[strained cells' levels (r²SCAN, without spin-orbit coupling)] monoclinic Cu₂ZnGeTeS₃ [Cm]: deformation potential constant E_1 for electrons = 5.5 eV
[r²SCAN] BaZn2O3 [Pna21]: volumetric mass density = 5.92 g cm⁻³, energy relative to competing phases = 7 meV per atom, energy of cohesion = 4.30 eV/atom
[r²SCAN] orthorhombic Na₂PtO₂ [Immm]: formation energy per atom = -1.25 eV/atom
[r²SCAN, with independent particles] CsCl-type RhIn [Pm-3m]: imaginary refractive index k of the film at 193 nm = 1.90, n_film(193 nm) = 2.70, film thickness required to reach an optical density of 3 at 193 nm = 54 nm
[perturbation theory (r²SCAN)] rhombohedral ordered Bi₂Te₁.₅Se₁.₅ [R3m], temperature: 600, bands: hse06, carriers: holes, doping: 19: high-frequency dielectric constant used as input to AMSET = 19.3
[r²SCAN] orthorhombic Sc₄Te₃(010) [Cmmm]: γ_surf = 0.20 J/m²
[r²SCAN] orthorhombic Sc₅W₂C₇ [Cmmm]: cell volume per atom = 12.5 Å³/atom
[r²SCAN+rVV10] orthorhombic Cu₃NbTe₂S₂ [Cmm2]: cell volume per atom = 22.9 Å³/atom